Computed values

Compound	Case	Method	Remark	Result
amorphous In-Ga-Zn-O (In:Ga:Zn = 5:1:6)	Zn atom (bonded to 5 O; 3.98 Å from the defect) at an O vacancy holding two H (charge 0; as two H on metals; the missing O was bonded to 4 Zn; nearest metals Zn at 1.9 Å, Zn at 1.9 Å, Zn at 1.9 Å, Zn at 2.2 Å and Ga at 3.5 Å)	LAK on r²SCAN geometries	such values missed their lab check; a learned potential made the glass; the sign means little, as η is near 1	⁶⁷Zn quadrupole coupling C_Q (eQV_zz/h) -19.4 MHz
Ga-Zn-O in the amorphous phase (Ga:Zn at. ratio 1:1)	Zn atom (bonded to 4 O at 1.88 to 2.01 Å), no defects, quench #3	r²SCAN	such values missed their lab check; a learned potential made the glass	⁶⁷Zn quadrupole coupling C_Q (eQV_zz/h) -17.9 MHz; EFG asymmetry parameter η 0.68
In-Zn-O in the amorphous phase (In:Zn at. ratio 1:3)	Zn atom (bonded to 4 O; 2.64 Å from the defect) at an O vacancy holding one H (charge +1; as H on metal; the missing O was bonded to 1 In and 3 Zn; nearest metals Zn at 1.8 Å, In at 2.1 Å, Zn at 2.5 Å, Zn at 2.6 Å and Zn at 2.9 Å)	r²SCAN	such values missed their lab check; a learned potential made the glass	⁶⁷Zn quadrupole coupling C_Q (eQV_zz/h) 29.6 MHz; EFG asymmetry parameter η 0.27
amorphous In-Zn oxide (In:Zn = 2:1)	Zn atom (bonded to 4 O; 3.34 Å from the defect) at an O vacancy holding two H (charge 0; as two H on metals; the missing O was bonded to 4 In; nearest metals In at 2.1 Å, In at 2.3 Å, In at 2.4 Å, In at 2.8 Å and Zn at 3.7 Å)	r²SCAN	such values missed their lab check; a learned potential made the glass	⁶⁷Zn quadrupole coupling C_Q (eQV_zz/h) -22.4 MHz; EFG asymmetry parameter η 0.14